DFT results

[r²SCAN+rVV10 with HSE06 band edges] SbAsSe3 [Pnma], arsenic-on-antimony antisite (As_Sb), at the chemical potential limit most favorable to the defect: ΔE_f(q = 0) with the Fermi energy at the VBM = 0.06 eV, ΔE_f(q = -2) with the Fermi energy at the VBM = 2.80 eV
[r²SCAN+rVV10 with HSE06 band edges] tetragonal BiOCl [P4/nmm], missing chlorine atom (v_Cl), at the chemical potential limit most favorable to the defect (remark: further charges may be stable): ΔE_f(q = +1) with the Fermi energy at the VBM = -1.99 eV, ΔE_f(q = 0) with the Fermi energy at the VBM = 1.32 eV, ΔE_f(q = -1) with the Fermi energy at the VBM = 4.71 eV